1. Sr3CuAg3 (C2/m): r2SCAN meta-GGA number of electrons in occupied 3d states per Cu atom 9.9, barycentre of the filled part of the Cu 3d band referenced to the Fermi energy -2.64 eV, number of electrons in occupied 4d states per Ag atom 9.9, barycentre of the filled part of the Ag 4d band referenced to the Fermi energy -5.07 eV
2. HfNbGe2Sb2 (P4mm): r2SCAN meta-GGA number of electrons in occupied 4p states per Ge atom 2.7, barycentre of the filled part of the Ge 4p band referenced to the Fermi energy -3.68 eV, number of electrons in occupied 5s states per Sb atom 1.5, barycentre of the filled part of the Sb 5s band referenced to the Fermi energy -9.63 eV, number of electrons in occupied 5p states per Sb atom 3.3, barycentre of the filled part of the Sb 5p band referenced to the Fermi energy -3.25 eV
3. C18H20N6O10 (C2): r2SCAN+rVV10 number of electrons in occupied 2p states per C atom 2.6, VBM-referenced center of mass of the occupied C 2p partial DOS -5.06 eV, number of electrons in occupied 1s states per H atom 0.6, VBM-referenced center of mass of the occupied H 1s partial DOS -6.30 eV, number of electrons in occupied 2p states per O atom 4.6, VBM-referenced center of mass of the occupied O 2p partial DOS -3.69 eV
4. K2TlCeS4 (P2/m): r2SCAN+rVV10 number of electrons in occupied 4f states per Ce atom 1.1, barycentre of the filled part of the Ce 4f band referenced to the Fermi energy -0.64 eV, number of electrons in occupied 3p states per S atom 4.8, barycentre of the filled part of the S 3p band referenced to the Fermi energy -2.53 eV
5. ZrCoSn (P-62m): r2SCAN meta-GGA number of electrons in occupied 4d states per Zr atom 3.2, barycentre of the filled part of the Zr 4d band referenced to the Fermi energy -2.35 eV, number of electrons in occupied 3d states per Co atom 7.9, barycentre of the filled part of the Co 3d band referenced to the Fermi energy -2.01 eV, number of electrons in occupied 5s states per Sn atom 1.3, barycentre of the filled part of the Sn 5s band referenced to the Fermi energy -8.36 eV
6. C16H14CdN2O6 (C2/c): r2SCAN+rVV10 number of electrons in occupied 2p states per N atom 3.6, VBM-referenced center of mass of the occupied N 2p partial DOS -4.19 eV, number of electrons in occupied 1s states per H atom 0.6, VBM-referenced center of mass of the occupied H 1s partial DOS -5.99 eV, number of electrons in occupied 4d states per Cd atom 10, VBM-referenced center of mass of the occupied Cd 4d partial DOS -6.17 eV
7. TaNiIrZn (I-4m2): r2SCAN meta-GGA number of electrons in occupied 3d states per Zn atom 9.9, barycentre of the filled part of the Zn 3d band referenced to the Fermi energy -7.88 eV
8. K2NiTe2 (Immm): r2SCAN+rVV10 number of electrons in occupied 5p states per Te atom 4.8, VBM-referenced center of mass of the occupied Te 5p partial DOS -2.44 eV
9. Sc4NiZn3 (P4/mmm): r2SCAN meta-GGA number of electrons in occupied 3d states per Sc atom 2.1, barycentre of the filled part of the Sc 3d band referenced to the Fermi energy -1.71 eV, number of electrons in occupied 3d states per Ni atom 8.9, barycentre of the filled part of the Ni 3d band referenced to the Fermi energy -2.05 eV, number of electrons in occupied 3d states per Zn atom 9.9, barycentre of the filled part of the Zn 3d band referenced to the Fermi energy -7.26 eV
10. CeFe(PO4)2 (P-3): r2SCAN+U number of electrons in occupied 3p states per P atom 1.0, VBM-referenced center of mass of the occupied P 3p partial DOS -6.56 eV, number of electrons in occupied 2p states per O atom 5.0, VBM-referenced center of mass of the occupied O 2p partial DOS -4.33 eV
11. Sr6BiSb2I3 (C2/m): r2SCAN+rVV10 number of electrons in occupied 5p states per Sb atom 5.0, VBM-referenced center of mass of the occupied Sb 5p partial DOS -0.82 eV, number of electrons in occupied 5p states per I atom 5.7, VBM-referenced center of mass of the occupied I 5p partial DOS -4.08 eV
12. CaZnSnO4 (Imma): r2SCAN meta-GGA number of electrons in occupied 3d states per Zn atom 10, VBM-referenced center of mass of the occupied Zn 3d partial DOS -4.38 eV, number of electrons in occupied 5s states per Sn atom 0.7, VBM-referenced center of mass of the occupied Sn 5s partial DOS -6.49 eV, number of electrons in occupied 5p states per Sn atom 0.9, VBM-referenced center of mass of the occupied Sn 5p partial DOS -4.01 eV
13. Rb8H3Cl4F (R-3m): r2SCAN+rVV10 number of electrons in occupied 4p states per Rb atom 6.0, VBM-referenced center of mass of the occupied Rb 4p partial DOS -10.12 eV, number of electrons in occupied 1s states per H atom 1.6, VBM-referenced center of mass of the occupied H 1s partial DOS -0.12 eV, number of electrons in occupied 3p states per Cl atom 5.8, VBM-referenced center of mass of the occupied Cl 3p partial DOS -2.27 eV
14. BiAm3Sn4O14 (R-3m): r2SCAN meta-GGA number of electrons in occupied 5f states per Am atom 6.2, VBM-referenced center of mass of the occupied Am 5f partial DOS -0.91 eV, number of electrons in occupied 5s states per Sn atom 0.6, VBM-referenced center of mass of the occupied Sn 5s partial DOS -8.17 eV, number of electrons in occupied 5p states per Sn atom 0.9, VBM-referenced center of mass of the occupied Sn 5p partial DOS -5.69 eV
15. Cs3Ti2Cl9 (P63/mmc): r2SCAN+U+rVV10 number of electrons in occupied 5p states per Cs atom 6.0, VBM-referenced center of mass of the occupied Cs 5p partial DOS -7.53 eV, number of electrons in occupied 3d states per Ti atom 2.4, number of electrons in occupied 3p states per Cl atom 5.6, VBM-referenced center of mass of the occupied Cl 3p partial DOS -3.10 eV
16. Eu2FeH6 (Fm-3m): r2SCAN meta-GGA number of electrons in occupied 5d states per Eu atom 1.4, VBM-referenced center of mass of the occupied Eu 5d partial DOS -4.74 eV, number of electrons in occupied 4f states per Eu atom 6.9, VBM-referenced center of mass of the occupied Eu 4f partial DOS -0.14 eV, number of electrons in occupied 3d states per Fe atom 7.0, VBM-referenced center of mass of the occupied Fe 3d partial DOS -2.27 eV